Simulation summary

Calculations on H2S adsorbed on TiN(111), with a full layer of O in the places of the next N, and H on one O in three (coverage 1.08 per nm², intact) with r²SCAN+rVV10 (remark: an idealized termination) yield a length of the shortest S-H···O H-bond, measured from the adsorbate H atom to the acceptor of 2.17 angstrom and a largest Δr(S–H) upon adsorption of 0.010 angstrom. Calculations on GaN(0001) with OH on three of every four top Ga atoms and H2O on the fourth, with adsorbed NH3 (undissociated, 0.95 molecules/nm²) with r²SCAN+rVV10 (remark: the slab has an unscreened polarization field; the surface is metastable, as it has a lower form; at best metastable, as a reacted form is lower in r2SCAN+rVV10) yield a shortest H···N hydrogen-bond distance (surface O-H donor) of 1.66 angstrom and a largest Δr(N–H) upon adsorption of 0.004 angstrom. With r²SCAN+rVV10, we obtain for N,N'-diisopropylformamidine adsorbed on α-cristobalite SiO2(101) with 4.9 single silanols per nm² (undissociated, 0.61 molecules/nm²) a shortest H···N hydrogen-bond distance (surface O-H donor) of 1.50 angstrom and a largest Δr(C–N) upon adsorption of -0.018 angstrom. Calculations on SiH2(NHtBu)2 adsorbed on Si(100)-(2×1), with one F on each dimer atom (undissociated, 0.42 molecules/nm²) with r²SCAN+rVV10 yield a length of the shortest N-H···F H-bond, measured from the adsorbate H atom to the acceptor of 2.06 angstrom, a largest Δr(Si–H) upon adsorption of 0.037 angstrom and a largest Δr(Si–N) upon adsorption of -0.018 angstrom.